{"compound": "GeCl4 on unpassivated NiAl(110)", "system": "coverage 1.08 per nm², reacted: split into GeCl3 (on Al and Ni) and Cl (on Al and Ni), 1 Ge-Cl bond opened", "method": "rev-vdW-DF2", "remark": "the same calculation in r2SCAN+rVV10 missed its lab check; other products may be lower", "reactive adsorption energy from the gas (negative if exothermic) [eV]": -2.44}
{"compound": "GeCl4 adsorbed on the clean anatase TiO2(101) surface", "system": "coverage 0.86 per nm², reacted: split into GeCl3 (on O and Ti) and Cl (on Ti), 1 Ge-Cl bond opened", "method": "ωB97M-V//r2SCAN+rVV10", "remark": "not checked against measurements; other products may be lower", "reactive adsorption energy from the gas (negative if exothermic) [eV]": -1.27}
{"compound": "MoO2Cl2 over fluorinated c-Y2O3(111) (bixbyite, 3.1 F_br per nm²)", "system": "coverage 0.52 per nm², reacted: split into MoO2Cl (on O and Y) and Cl (on Y), 1 Mo-Cl bond opened", "method": "rev-vdW-DF2//r2SCAN+rVV10", "remark": "not checked against measurements; other products may be lower", "reactive adsorption energy from the gas (negative if exothermic) [eV]": -2.54}
{"compound": "(CH3)3SiCl adsorbed on bare Ir(111)", "system": "coverage 0.98 per nm², reacted: split into SiC3H9 (on Ir) and Cl (on Ir), 1 Si-Cl bond opened", "method": "rev-vdW-DF2", "remark": "the same calculation in r2SCAN+rVV10 missed its lab check; other products may be lower", "reactive adsorption energy from the gas (negative if exothermic) [eV]": -1.14}
{"compound": "adsorption structure of SOCl2 on unterminated cubic TaN(100), distorted", "system": "coverage 0.65 per nm², reacted: split into SO (on Ta) and 2 × Cl (on Ta), 2 S-Cl bonds opened", "method": "vdW-DF2", "remark": "the same calculation in r2SCAN+rVV10 missed its lab check; the clean slab has a lower form in this method; distant slab atoms move, so it may depend on the cell's size; the thin slab distorts; the surface is metastable, as it has a lower form", "reactive adsorption energy from the gas (negative if exothermic) [eV]": -7.47}
{"compound": "HCl/β-Si3N4(0001) adsorption system with site densities of 6.0 per nm² for NH2 and 6.0 per nm² for NH", "system": "coverage 0.67 per nm², reacted: split into Cl (unbound) and H (on N), 1 Cl-H bond opened", "method": "RPBE-D3//r2SCAN+rVV10", "remark": "not checked against measurements; other products may be lower", "reactive adsorption energy from the gas (negative if exothermic) [eV]": -1.06}
{"compound": "MoF6 on non-crystalline SiO2 with 2.1 O–SiMe3 and 2.1 OH per nm²", "system": "coverage 0.69 per nm², reacted: split into MoCH3F5 (with CH3 from the surface, unbound) and F (on Si), 1 Mo-F bond opened", "method": "rev-vdW-DF2//r2SCAN+rVV10", "remark": "not checked against measurements; one small patch, and a learned potential made the glass; the surface is metastable, as it has a lower form; other products may be lower", "reactive adsorption energy from the gas (negative if exothermic) [eV]": -0.66}
{"compound": "AlCl3 adsorbed on the hydroxylated monoclinic HfO2 (001) surface (7.6 bridging OH/nm²)", "system": "coverage 0.95 per nm², reacted: split into AlCl2 (on Hf and O) and Cl (on Hf), 1 Al-Cl bond opened", "method": "rev-vdW-DF2//r2SCAN+rVV10", "remark": "not checked against measurements; counts from the monomer, though the vapour can be largely dimers; other products may be lower", "reactive adsorption energy from the gas (negative if exothermic) [eV]": -2.89}
{"compound": "NF3 adsorption on Ge(100)-2×1 with a single H on each atom of every dimer", "system": "coverage 0.78 per nm², reacted: split into NF2 (on Ge) and F (on Ge), 1 F-N bond opened", "method": "RPBE-D3//r2SCAN+rVV10", "remark": "not checked against measurements; other products may be lower", "reactive adsorption energy from the gas (negative if exothermic) [eV]": -1.90}
{"compound": "SiBr4 on an amorphous Al2O3 film surface with [OH] = 7.2 nm⁻²", "system": "coverage 0.90 per nm², reacted: split into SiOHBr3 (with OH from the surface, unbound) and Br (on Al), 1 Br-Si bond opened", "method": "RPBE-D3//r2SCAN+rVV10", "remark": "not checked against measurements; one small patch, and a learned potential made the glass; the surface is metastable, as it has a lower form; other products may be lower", "reactive adsorption energy from the gas (negative if exothermic) [eV]": -1.58}
{"compound": "WCl6 adsorbed on hydroxylated monoclinic ZrO2(-111), with 4.5 bridging OH per nm²", "system": "coverage 0.75 per nm², reacted: split into WCl5 (on O and Zr) and Cl (on Zr), 1 W-Cl bond opened", "method": "rev-vdW-DF2//r2SCAN+rVV10", "remark": "not checked against measurements; other products may be lower", "reactive adsorption energy from the gas (negative if exothermic) [eV]": -3.02}
{"compound": "TMA adsorbed on Si(100)-(2×1) with one Cl on each dimer atom", "system": "coverage 0.85 per nm², reacted: split into AlC2H6Cl (with Cl from the surface, unbound) and CH3 (on Si), 1 Al-C bond opened", "method": "rev-vdW-DF2//r2SCAN+rVV10", "remark": "not checked against measurements; counts from the monomer, though the vapour can be largely dimers; other products may be lower", "reactive adsorption energy from the gas (negative if exothermic) [eV]": -1.33}
{"compound": "ClF3 on unpassivated AlN(10-10)", "system": "coverage 1.08 per nm², reacted: split into Cl (on N) and 3 × F (on Al), 3 Cl-F bonds opened", "method": "HSE06-D3//r2SCAN+rVV10", "remark": "not checked against measurements", "reactive adsorption energy from the gas (negative if exothermic) [eV]": -11.20}
{"compound": "AlMe3 adsorbed on hydroxylated bixbyite In2O3(111), with 3.4 bridging OH per nm²", "system": "coverage 0.56 per nm², reacted: split into AlC2H6 (on O) and CH3 (on O), 1 Al-C bond opened", "method": "RPBE-D3//r2SCAN+rVV10", "remark": "not checked against measurements; electrons probably enter the slab's conduction band, so it's sensitive to the cell and method; counts from the monomer, though the vapour can be largely dimers; other products may be lower", "reactive adsorption energy from the gas (negative if exothermic) [eV]": -2.46}
{"compound": "AlMe2Cl adsorbed on Mo(110), with half a layer of O in threefold hollows (2×1)", "system": "coverage 0.89 per nm², reacted: split into AlCH3Cl (on Mo and O) and CH3 (on Mo), 1 Al-C bond opened", "method": "rev-vdW-DF2", "remark": "not checked against measurements; counts from the monomer, though the vapour can be largely dimers; other products may be lower", "reactive adsorption energy from the gas (negative if exothermic) [eV]": -2.41}
{"compound": "Sn(NMe2)4 adsorbed on Si0.5Ge0.5(100), with OH on each dimer's Si and H on its Ge, on alternate sides of the row", "system": "coverage 0.82 per nm², reacted: SnC8H26N4 (with H2 from the surface, on Ge)", "method": "rev-vdW-DF2//r2SCAN+rVV10", "remark": "not checked against measurements; one random arrangement of the alloy; other products may be lower", "reactive adsorption energy from the gas (negative if exothermic) [eV]": -2.15}
{"compound": "tBuCOOH adsorbed on TiN(111), with a full layer of O in the places of the next N", "system": "coverage 1.08 per nm², reacted: split into C5H9O2 (on Ti) and H (on O), 1 O-H bond opened", "method": "rev-vdW-DF2", "remark": "not checked against measurements; an idealized termination; other products may be lower", "reactive adsorption energy from the gas (negative if exothermic) [eV]": -1.18}
{"compound": "SiH4 adsorbed on bare Nb(110)", "system": "coverage 0.81 per nm², reacted: split into SiH (on Nb) and 3 × H (on Nb), 3 Si-H bonds opened", "method": "r2SCAN+rVV10", "remark": "this method missed its lab check", "reactive adsorption energy from the gas (negative if exothermic) [eV]": -4.10}
{"compound": "SiHCl3 on F-terminated wurtzite ZnO(10-10), 11.9 F per nm²", "system": "coverage 0.75 per nm², reacted: split into SiHCl2 (on O) and Cl (on Zn), 1 Si-Cl bond opened", "method": "RPBE-D3//r2SCAN+rVV10", "remark": "not checked against measurements; the surface is metastable, as it has a lower form; other products may be lower", "reactive adsorption energy from the gas (negative if exothermic) [eV]": -1.17}
{"compound": "F2/monolayer MoS2, freestanding", "system": "coverage 0.72 per nm², reacted: split into 2 × F (on S), 1 F-F bond opened", "method": "rev-vdW-DF2//r2SCAN+rVV10", "remark": "not checked against measurements; other products may be lower", "reactive adsorption energy from the gas (negative if exothermic) [eV]": -1.80}
{"compound": "ClF adsorbed on bare Cu(111)", "system": "coverage 1.14 per nm², reacted: split into F (on Cu) and Cl (on Cu), 1 Cl-F bond opened", "method": "rev-vdW-DF2", "remark": "the same calculation in r2SCAN+rVV10 missed its lab check", "reactive adsorption energy from the gas (negative if exothermic) [eV]": -4.28}
{"compound": "OH adsorbed on hydroxylated rutile SnO2(110), with 4.7 terminal OH and 4.7 bridging OH per nm²", "system": "coverage 0.78 per nm², reacted: OH2 (with H from the surface, unbound)", "method": "r2SCAN+rVV10", "remark": "not checked against measurements; depends on the slab's thickness; other products may be lower", "reactive adsorption energy from the gas (negative if exothermic) [eV]": -0.62}
{"compound": "SiH3Cl adsorbed on bare RuAl(110)", "system": "coverage 1.00 per nm², reacted: split into SiH (on Ru), 2 × H (on Ru) and Cl (on Al and Ru), 2 Si-H and 1 Si-Cl bonds opened", "method": "vdW-DF2", "remark": "the same calculation in r2SCAN+rVV10 missed its lab check; other products may be lower", "reactive adsorption energy from the gas (negative if exothermic) [eV]": -2.07}
{"compound": "AlMe2Cl adsorbed on bare α-MoO3(010)", "system": "coverage 0.77 per nm², reacted: its Al on 2 O, rearranged, and in the adsorbate 1 Al-C bond opened and 1 C-C bond formed", "method": "RPBE-D3//r2SCAN+rVV10", "remark": "not checked against measurements; electrons probably enter the slab's conduction band, so it's sensitive to the cell and method; counts from the monomer, though the vapour can be largely dimers; other products may be lower", "reactive adsorption energy from the gas (negative if exothermic) [eV]": -2.31}
{"compound": "trisilylamine adsorbed on W(110), with half a layer of O in threefold hollows (2×1)", "system": "coverage 0.88 per nm², reacted: split into Si3NH7 (on O and W) and 2 × H (on W), 2 Si-H bonds opened", "method": "vdW-DF2", "remark": "not checked against measurements; other products may be lower", "reactive adsorption energy from the gas (negative if exothermic) [eV]": -1.18}
{"compound": "HBr/Ti(0001), clean surface", "system": "coverage 0.84 per nm², reacted: split into Br (on Ti) and H (on Ti), 1 Br-H bond opened", "method": "vdW-DF2", "remark": "the same calculation in r2SCAN+rVV10 missed its lab check; other products may be lower", "reactive adsorption energy from the gas (negative if exothermic) [eV]": -3.82}
{"compound": "AlCl3/Ta(110), clean surface", "system": "coverage 0.81 per nm², reacted: split into Al (on Ta) and 3 × Cl (on Ta), 3 Al-Cl bonds opened", "method": "rev-vdW-DF2", "remark": "the same calculation in r2SCAN+rVV10 missed its lab check; counts from the monomer, though the vapour can be largely dimers", "reactive adsorption energy from the gas (negative if exothermic) [eV]": -4.40}
{"compound": "1,3-dimethylimidazol-2-ylidene adsorbed on Co(0001), with a full layer of H in fcc hollows", "system": "coverage 1.19 per nm², reacted: C5H9N2 (with H from the surface, unbound)", "method": "r2SCAN+rVV10", "remark": "not checked against measurements; other products may be lower", "reactive adsorption energy from the gas (negative if exothermic) [eV]": -1.71}
{"compound": "SiH4 precursor or reactant on an unpassivated β-Ga2O3(010) surface", "system": "coverage 0.73 per nm², reacted: split into SiH3 (on O) and H (on Ga), 1 Si-H bond opened", "method": "rev-vdW-DF2//r2SCAN+rVV10", "remark": "not checked against measurements; the surface is metastable, as it has a lower form; other products may be lower", "reactive adsorption energy from the gas (negative if exothermic) [eV]": -2.13}
{"compound": "AlMe3 adsorbed on bare amorphous InGaZnO4", "system": "coverage 0.86 per nm², reacted: split into AlC2H6 (on O and Zn) and CH3 (on In), 1 Al-C bond opened", "method": "RPBE-D3//r2SCAN+rVV10", "remark": "not checked against measurements; one small patch, and a learned potential made the glass; counts from the monomer, though the vapour can be largely dimers; other products may be lower", "reactive adsorption energy from the gas (negative if exothermic) [eV]": -3.32}
{"compound": "PH3 precursor or reactant on an unpassivated β-Mo2N(001) surface", "system": "coverage 0.69 per nm², reacted: split into PH (on Mo) and 2 × H (on Mo), 2 P-H bonds opened", "method": "RPBE", "remark": "the same calculation in r2SCAN+rVV10 missed its lab check; the surface is metastable, as it has a lower form; other products may be lower", "reactive adsorption energy from the gas (negative if exothermic) [eV]": -2.34}
{"compound": "SiCl4 on unpassivated GaN(10-10)", "system": "coverage 1.01 per nm², reacted: split into SiCl3 (on Ga and N) and Cl (on Ga), 1 Si-Cl bond opened", "method": "ωB97M-V//r2SCAN+rVV10", "remark": "not checked against measurements; other products may be lower", "reactive adsorption energy from the gas (negative if exothermic) [eV]": -3.20}